Simulation summary

r²SCAN run on SiO2 on Si(001) (model 2), Si dangling bond (backed by three Si, a centre of the Pb family) near the interface, 1.2 Å into the Si from interface 2, total charge 0, reaction: Si-H + HF → Si-F + H2 (remark: one path at one site in one model; not checked against measurements) finished: forward barrier = 1.57 eV
r2SCAN+rVV10 run on undercoordinated C atom with three Si neighbours near the interface of 4H-SiC/SiO₂ on the polar faces of the 4H-SiC, 0.8 Å into the 4H-SiC from interface 2, the C face, (000-1), of 4H-SiC against SiO2, total charge 0, reaction: C• + H2 → C-H + H (remark: one path at one site in one model; the same calculation in HSE06 missed its lab check) finished: forward barrier = 0.65 eV, reverse barrier = 0.45 eV, reaction energy (final less initial state) = 0.20 eV